gallium nitride (GaN), Mo at an interstitial site (Mo_{i}), charge +3, spin 3/2, about Cs symmetry, nucleus: Mo with 6 N at 2.04 to 2.45 Å and 5 Ga at 2.44 to 2.69 Å, part of the defect and with the most spin by HSE06 (remark: transition-metal guests' couplings missed their lab check; the orbital term is left out, and may be large) => ⁹⁵Mo hyperfine A-tensor eigenvalue with the smallest absolute value 70.2 MHz, ⁹⁵Mo HFC tensor principal component (intermediate in magnitude) 72.7 MHz, largest-magnitude principal component of the molybdenum-95 hyperfine interaction 73.2 MHz, core spin-polarisation contribution to A_iso(⁹⁵Mo) 14.2 MHz